Calculated properties

With PET-OMat-S (machine-learned potential), we obtain for orthorhombic Ba$_{2}$ZnBiSb (Ima2, orthorhombic) ((100) biaxial strain, ε$_{∥}$ = +2.4%, ε$_{⊥}$ = 0) an elastic strain energy of 8.982 meV atom⁻¹ and a mean in-plane stress σ$_{∥}$ (positive = tensile) of 1.464 GPa.
Calculations on a sheet of Nb3SnSe2S6 (+1.5% biaxial strain in its plane) with PBEsol (remark: doubtful) yield a density of states within about 0.2 eV of the Fermi energy of 0.410 states/eV per atom.
Calculations on MnRuIrSn7 (Fmm2) with PBE yield an E$_{form}$ of -0.1 eV atom⁻¹.
Calculations on tetragonal Ca$_{2}$CuFeO$_{4}$ (P4/mmm, tetragonal) with SevenNet-l3i5 (machine-learned potential) yield a bulk modulus of 114 GPa.
Calculations on Mo₂VReS₈ (P6̄m2, no. 187) (biaxially strained by +2% in the (0001) plane, cell otherwise fixed) with PBE+D3(BJ) yield a magnetic moment per atom of 0.1 μB/atom.
With PBE+D3(BJ), we obtain for S4 V1 W1 (Cm) a density of 6.015 g/cm^3, an average nearest-neighbor distance of 2.358 angstrom, a cell length a of 11.76 angstrom, a unit-cell parameter b of 3.153 angstrom, a unit cell dimension c of 5.471 angstrom and a conventional unit-cell parameter β of 98.88 °.
With PBEsol, we obtain for monoclinic Ga$_{4}$PAsSb$_{2}$ (Pm, monoclinic) (-1.2% uniaxial strain parallel to [100]) an elastic strain energy of 0.757 meV atom⁻¹ and a uniaxial stress σ (positive in tension) of -0.792 GPa.
With SevenNet-l3i5 (machine-learned potential), we obtain for Heusler FeNi$_{2}$Si (Fm$\bar{3}$m, cubic) (remark: without LO-TO splitting) an ω$_{max}$(Γ) of 235 1/cm.